Calculated properties

[HSE06] O vacancy near the interface of monoclinic ZrO₂(001) on amorphous SiO₂, interface 1 + 1.5 Å into m-ZrO₂, 3 zirconium neighbours (remark: one site in one model; this method missed its lab check): +1/0 transition energy with respect to the valence-band top of monoclinic ZrO₂ = 4.01 eV, ε(+1/0) below the conduction band minimum of monoclinic ZrO₂ = 1.20 eV, +1/0 CTL referenced to the VBM of amorphous SiO₂ = 4.55 eV, trap level (+1/0) below EC of a-SiO₂ = 2.92 eV, 0/-1 transition energy with respect to the valence-band top of monoclinic ZrO₂ = 4.90 eV, ε(0/-1) below the conduction band minimum of monoclinic ZrO₂ = 0.31 eV